PBEsol on HSE06 geometries gives the model's only In atom bonded to two P, one H and one O in the InP in a stack of HfO2 on the In-terminated (001) face of InP (remark: atoms' shifts narrowly missed their lab check; one small model of the interface) an initial-state In 3d binding-energy shift (relative to the mean line inside the InP) of -0.16 eV.